Simulation summary

We ran PET-OMat-S (machine-learned potential) on ZnMgSrN₂ in No. 13 (2 + 2 superlattice) and found that its compression modulus is 100 GPa.
We ran PET-MAD-S 1.6 (machine-learned potential) on Pb₂CSi in No. 160 and found that its compression modulus is 57 GPa.
When PdNiPt₂Si₄ in No. 6 (1 + 1 superlattice) is calculated with MACE-MPA-0 (machine-learned potential), the compression modulus is 169 GPa.
We ran SevenNet-l3i5 (machine-learned potential) on Zn₄TeSeS₂ in No. 8 (1 + 1 superlattice) and found that its compression modulus is 57 GPa.
When Be2YNbSiGe in P-3m1 (2 + 2 superlattice) is calculated with PET-OMAD-S (machine-learned potential), the compression modulus is 129 GPa.
When WTaN in No. 166 (2 + 2 superlattice) is calculated with PET-OMat-S (machine-learned potential), the compression modulus is 272 GPa.
We ran PET-OMAD-S (machine-learned potential) on Au3CuSb4 in P2/m and found that its compression modulus is 92 GPa.
We ran SevenNet-l3i5+D3(BJ) (machine-learned potential) on SnHf₂SiO₈ in No. 2 (1 + 1 superlattice) and found that its compression modulus is 213 GPa.
We ran PET-OMAD-S (machine-learned potential) on Ag₂K₄AsP in No. 12 (2 + 2 superlattice) and found that its compression modulus is 22 GPa.
We ran MACE-MPA-0 (machine-learned potential) on NiCoSi₂Ge₂ in No. 160 (2 + 2 superlattice) and found that its compression modulus is 143 GPa.
We ran MACE-MPA-0 (machine-learned potential) on Sn₃HfSe₄S₄ in No. 166 (2 + 2 superlattice) and found that its compression modulus is 31 GPa.
When In4P2SbAs in P-4m2 (1 + 1 superlattice) is calculated with PBEsol, the compression modulus is 56 GPa.
When NbHfC₂ in No. 187 is calculated with MACE-MPA-0 (machine-learned potential), the compression modulus is 246 GPa.
When Al₂AgCuSe₄ in No. 7 (2 + 2 superlattice) is calculated with PET-MAD-S 1.6 (machine-learned potential), the compression modulus is 60 GPa.
We ran PBEsol on Ga₂InAlSb₄ in No. 156 (1 + 1 superlattice) and found that its compression modulus is 49 GPa.
When NbTaTiHfN₄ in No. 10 (1 + 1 superlattice) is calculated with SevenNet-0 (machine-learned potential), the compression modulus is 279 GPa.
We ran MACE-MPA-0 (machine-learned potential) on Ti₂ZrHfN₄ in No. 10 (2 + 2 superlattice) and found that its compression modulus is 248 GPa.
We ran SevenNet-0 (machine-learned potential) on FeCr in No. 129 (2 + 2 superlattice) (remark: not the ground state) and found that its compression modulus is 242 GPa.
When IrPd in No. 187 (1 + 1 superlattice) is calculated with PET-OMAD-S (machine-learned potential), the compression modulus is 284 GPa.
When NbTa₂N₃ in No. 174 is calculated with SevenNet-0 (machine-learned potential), the compression modulus is 292 GPa.
When ZnMgSi₂S₆ in No. 1 (1 + 1 superlattice) is calculated with PBEsol, the compression modulus is 32 GPa.
When TaAsP in Pmmn (2 + 2 superlattice) is calculated with PET-OMAD-S (machine-learned potential), the compression modulus is 151 GPa.
We ran PBE on AlGaAsSb in Pm (1 + 1 superlattice) and found that its compression modulus is 53 GPa.
We ran PET-OMAD-S (machine-learned potential) on CsKSn2P2 in P3m1 (1 + 1 superlattice) and found that its compression modulus is 28 GPa.